W3MoS2Se6 (P3m1) was studied in GFN1-xTB (tight binding), where its mean atomic volume equals 18.5 Å^3/atom. Within GGA-PBEsol, a sheet of Fe2PCl (-1% uniaxial strain along a shortest lattice vector) (remark: doubtful: the cells may differ in a second way, such as a distortion that only some of them made, so their differences needn't come from the stated change) is found to have a mean distance to the closest neighbouring atom of 2.292 Å, a thickness between the outermost atoms of 3.130 Å, a shortest center-to-vertex distance in the Fe coordination polyhedron of 2.261 Å, a longest center-to-vertex distance in the Fe coordination polyhedron of 2.430 Å and an in-plane strain perpendicular to the loading direction of 2.242 %. Fe1 O2 Zn1 (P4/mmm, #123) was studied in GGA-PBE, where its total magnetic moment per atom equals 1.01 Bohr magnetons per atom. Hf2 Mo1 O8 V1 (Cmm2, #35) was studied in GGA-PBEsol, where its mean atomic volume equals 11.4 Å^3/atom. Within GGA-PBE, Pb2SnTiO6 (R3m) (-2% biaxial strain in the (0001) plane) is found to have a strain energy of 10.33 meV per atom and a mean biaxial stress (tension positive) of -5.987 GPa. Within r²SCAN+rVV10, S3 Sn1 Te1 W1 (P2_1/m, #11) is found to have an average Sn-site bond length (6 nearest neighbors) of 2.819 Å. rocksalt niobium monocarbide (under biaxial strain of +2.25% in the (001) plane) was studied in GGA-PBE, where its near-Fermi-level density of states (DOS, window half-width ≈ 0.2 eV) equals 0.389 states/eV per atom, its avg. Fermi velocity vF equals 7.735 10⁵ m/s, its strain energy equals 23.21 meV per atom and its mean biaxial stress (tension positive) equals 14.85 GPa. Pt2Cu3Al5 (P4/mmm) was studied in GGA-PBE, where its bulk elastic modulus equals 141 GPa. Within GGA-PBEsol, K2 Nb1 O6 Ta1 (Fm-3m, #225) (remark: doubtful) is found to have a directionally averaged hole effective mass (harmonic mean) of 1.448 m_e. Mn1 Ta2 V1 (P2/m, #10) was studied in vdW-DF-cx (remark: without LO-TO splitting), where its top zone-centre optical mode equals 270 cm^-1. A15 V3Si (Pm-3n) (-0.5% biaxial strain in the (111) plane) was studied in r²SCAN (remark: without LO-TO splitting), where its top zone-centre optical mode equals 359 cm^-1. Within PET-MAD-S 1.6 (machine-learned potential), HfTa2NbN4 (Cmmm) (remark: without LO-TO splitting) is found to have a top zone-centre optical mode of 548 cm^-1. Within GGA-PBEsol, ordered Ge0.25Si0.75 (R3m, #160) ((0001) biaxial strain, ε∥ = +2%, ε⊥ = 0) (remark: doubtful) is found to have a strain energy of 10.98 meV per atom. Cd1 Cu1 O6 Zn4 (Cm, #8) was studied in GGA-PBE, where its mean atomic volume equals 12.9 Å^3/atom. Within PET-OMAD-S (machine-learned potential), rutile germania (P4_2/mnm, #136) ((001) biaxial strain, ε∥ = +1%, ε⊥ = 0) is found to have a strain energy of 2.608 meV per atom and a mean biaxial stress (tension positive) of 4.292 GPa. Ti3Nb2N5 (R-3m) was studied in PET-MAD-S 1.6 (machine-learned potential), where its ΔEf equals -1.65 eV/atom.